{"formula": "HfMoS4", "sg": "P-6m2", "case": "biaxially strained by -1.5% in the (0001) plane, cell otherwise fixed", "xc": "vdW-DF-C09", "remark": "doubtful", "density of states within about 0.2 eV of the Fermi level [states/eV per atom]": 0.129}
{"formula": "CeAgSb2", "sg": "P4/nmm", "xc": "DFT (LDA)", "remark": "doubtful", "density of states within about 0.2 eV of the Fermi level [states/eV per atom]": 1.421, "spin polarisation near the Fermi level [%]": 78.24}